DFT results

With r²SCAN, we obtain for a Ga atom (bonded to 4 O; 2.33 Å from the defect) at interstitial H (charge -1; as a hydroxyl; nearest metals Ga at 2.3 Å, Ga at 2.4 Å, Ga at 3.0 Å, Ga at 3.0 Å and Ga at 3.1 Å) in InGaZnO₄ in a low-density amorphous state at 5.53 g/cm³ (remark: not checked against measurements; a learned potential made the glass; metals trap two of the electrons, and in HSE06 such forms are almost never as stable as charge +1; includes a lasting rearrangement of the glass; without the cell's charged background, about 0.2 eV higher per unit of positive charge; with the core hole its sign may differ) an initial-state Ga 1s core-level binding energy shift relative to the Ga average in the defect-free film of 0.67 eV and an initial-state contribution to the Ga 1s binding energy shift, referenced to the same atom with no defect present of 0.60 eV.